Calculations on the (0 0 1) face of Lu1 Nb1 O4 (P2/c, #13) (terminated by O over O and LuNb) with DFT-r2SCAN yield a Δz of surface O (positive away from the slab center) of -0.15 Å.
Calculations on the (110) surface of RbSm3F10 (Fm-3m) (ending in F (out of 5 F) over 2 F, 2 Sm, 4 F (out of 5 F) and Rb2Sm2F6) with DFT-r2SCAN yield a Δz of surface F (positive away from the slab center) of 0.03 Å.
Calculations on the (011) surface of Ba3IrO5 (Immm) (ending in half a plane of Ba over O, Ba and O) with DFT-r2SCAN yield a Δz of surface Ba (positive away from the slab center) of -0.43 Å.
With r2SCAN+rVV10, we obtain for the (0 0 1) face of K2 Nd1 P2 S7 (P2$_{1}$/c, #14) (terminated by S over S and K) a Δz of surface S (positive away from the slab center) of 0.10 Å.
Calculations on the (0 0 1) face of Cd1 Hg1 Te2 (P$\bar{4}$m2, #115) (terminated by half a plane of Hg over Te) with r2SCAN+rVV10 yield a Δz of surface Hg (positive away from the slab center) of -1.43 Å.
Calculations on the (1 0 1) face of Mg1 Pt1 Si1 (Pnma, #62) (terminated by Mg$_{2}$Si over Pt) with DFT-r2SCAN yield a Δz of surface Si (positive away from the slab center) of -0.12 Å.
With DFT-r2SCAN, we obtain for the (1 0 0) face of pyrite PtN$_{2}$ (terminated by N over Pt) a Δz of surface N (positive away from the slab center) of -0.01 Å.
With DFT-r2SCAN, we obtain for the (1 1 0) face of Cu1 F4 K2 (Cmce, #64) (terminated by F over KF) a Δz of surface F (positive away from the slab center) of -0.20 Å.
With DFT-r2SCAN, we obtain for the (0001) surface of Y3As2P (P-3m1) (ending in half a plane of Y over As, Y and P) a Δz of surface Y (positive away from the slab center) of -0.45 Å.
With DFT-r2SCAN, we obtain for the (011) surface of Ba3B2N4 (P212121) (ending in half a plane of Ba2N2 over Ba) a Δz of surface N (positive away from the slab center) of -0.14 Å and a Δz of surface Ba (positive away from the slab center) of -0.19 Å.
Calculations on the (2 0 $\bar{1}$) face of Mn1 V10 (C2/m, #12) (terminated by V over V, V, V, V and Mn) with DFT-r2SCAN yield a Δz of surface V (positive away from the slab center) of -0.06 Å.
Calculations on the (1 0 1) face of Ba3 Ge1 O5 (P4/ncc, #130) (terminated by half a plane of O over O, O, Ba$_{2}$O, O, Ba$_{2}$Ge$_{2}$, O, Ba$_{2}$O, O, O, 2 O and O) with DFT-r2SCAN yield a Δz of surface O (positive away from the slab center) of -0.55 Å.
With DFT-r2SCAN, we obtain for the (0 0 1) face of Ba2 Ge4 Ni5 (C2/m, #12) (terminated by Ba over Ge) a Δz of surface Ba (positive away from the slab center) of -0.13 Å.
With DFT-r2SCAN, we obtain for the (1 0 0) face of Co1 Er1 Si1 (Pnma, #62) (terminated by Si over Co) a Δz of surface Si (positive away from the slab center) of 0.01 Å.
With DFT-r2SCAN, we obtain for the (10$\bar{1}$0) face of Cu1 La1 Si1 (P6$_{3}$/mmc, #194) (terminated by half a plane of La over CuSi) a Δz of surface La (positive away from the slab center) of -0.10 Å.
Calculations on the (11$\bar{2}$0) face of Al13 Fe3 (R3c, #161) (terminated by half a plane of Al over 2 Al) with DFT-r2SCAN yield a Δz of surface Al (positive away from the slab center) of -0.08 Å.
Calculations on the (1 0 2) face of Be1 Cu2 Si1 Te4 (I$\bar{4}$2m, #121) (terminated by Be1 Cu2 Si1 Te4 over Be1 Cu2 Si1 Te4) with r2SCAN+rVV10 yield a Δz of surface Cu (positive away from the slab center) of -0.54 Å, a Δz of surface Si (positive away from the slab center) of -0.90 Å and a Δz of surface Be (positive away from the slab center) of -0.59 Å.
Calculations on the (0001) surface of Ba6Pd2Ag (P-31m) (ending in half a plane of Ag over 3 Ba) with DFT-r2SCAN yield a Δz of surface Ag (positive away from the slab center) of -0.03 Å.
Calculations on the (101) surface of La2BiCuS5 (Pnma) (ending in half a plane of S over S) with DFT-r2SCAN yield a Δz of surface S (positive away from the slab center) of -0.07 Å.
Calculations on the (1 0 0) face of N2 Se2 Sn1 (C2/m, #12) (terminated by Se over N) with r2SCAN+rVV10 yield a Δz of surface Se (positive away from the slab center) of 0.36 Å.
Calculations on the (111) surface of rock-salt TaC (Fm-3m) (ending in half a plane of Ta over C) with DFT-r2SCAN yield a Δz of surface Ta (positive away from the slab center) of -0.28 Å.
With DFT-r2SCAN, we obtain for the (01$\bar{1}$2) face of As2 Ba1 Pd2 Y1 (P$\bar{3}$m1, #164) (terminated by Pd over As) a Δz of surface Pd (positive away from the slab center) of 0.01 Å.
With r2SCAN+U, we obtain for the (2 1 0) face of Ni1 O1 (Fm$\bar{3}$m, #225) (terminated by Ni1 O1 over Ni1 O1) a Δz of surface O (positive away from the slab center) of -0.05 Å and a Δz of surface Ni (positive away from the slab center) of -0.09 Å.
With DFT-r2SCAN, we obtain for the (20-1) surface of Sr2Ca(BO3)2 (C2/m) (ending in O over B) a Δz of surface O (positive away from the slab center) of -0.90 Å.